Within HSE, V18Cu2NiP3 (space group P3) (remark: doubtful: it includes the strain energy of another functional's geometry) is found to have an energy of formation of -0.37 eV/atom.

B2Al8P2Sb7As (space group Pm) was studied in GGA-PBEsol, where its energy of formation equals -0.01 eV/atom.

Hf2TiN (space group Immm) was studied in r2SCAN+D3(BJ)-ATM, where its energy of formation equals -1.05 eV/atom.

MgZn5S3Se3 (space group Cm) was studied in HSE (remark: doubtful: it includes the strain energy of another functional's geometry), where its energy of formation equals -1.01 eV/atom.